DFT results

Formula & System & Functional & Remark & Minimum Ru–H bond length [Å] & Length of the longest ruthenium–hydrogen bond [Å] & Minimum Ru–Ru bond length [Å] & Longest Ru–Ru bond length [Å] & Ru–Si bond length to the adsorbate [Å] \\
\hline
Ru(0001) surface with a monolayer of hydrogen adsorbed at fcc hollow sites & surface Ru atom (bonded to 4 H and 9 Ru, and to Si of the adsorbate; 0.3 Å above the adsorbate-free surface's top heavy atom; one of 2 alike) beside intact adsorbed SiH2(NEt2)2, at a coverage of 0.63/nm² & r²SCAN+rVV10 & at best metastable, as a reacted form is lower & 1.67 & 1.94 & 2.71 & 2.87 & 2.39 \\